Calculated properties

Compound, Symmetry, Case, Theory, Remark, Result, observed
Zn₂Cd₂SeS₂Te, "Cm, #8", -, HISS, -, hole eff. mass (directional harmonic avg.) 0.348 m0; energy relative to the composition-weighted average of Zn₄SeS₂Te and Cd₄SeS₂Te in their Cm forms 3.508 meV/atom, -
B₂NP, "P4̄m2, #115", -3% (110) biaxial strain, GFN1-xTB (tight binding), without LO-TO splitting, maximum zone-center phonon frequency (no LO-TO splitting) 982 1/cm, -
rutile-type zirconia, -, P = 4 GPa, DFT-PBEsol, -, "frequency of the lowest Γ-point optical mode (negative values denote imaginary frequencies) 88.24 1/cm; average κ_L at 300 K 17.75 W/(m·K); lattice contribution to the thermal conductivity normal to the c axis at 300 K 15.78 W/(m·K); c-axis lattice thermal conductivity at 300 K 21.67 W/(m·K); mean phonon thermal conductivity κ_ph at 300 K, excluding phonon-isotope scattering 17.98 W/(m·K)", "ZrO2 (fluorite, Fm-3m) at ambient pressure: thermal conductivity = 2.1 W/(m K); ZrO2 (phase not stated) at ambient pressure: thermal conductivity = 2 W/(m K) (ceramic, stabilised), thermal conductivity = 2 W/(m K) (273 to 1473 K)"
AgAl5, P-3m1, -, DFT-PBEsol, -, electron-phonon resistivity at 300 K 6 μΩ-cm, -